InGaS2 in R3m, +2% biaxial strain in the (0001) plane | GW (G0W0@PBE) | calculated energy gap: 1.38 eV
Hf6O (hafnium oxide) in No. 163 | PBEsol | volume: 18.9 Å^3/atom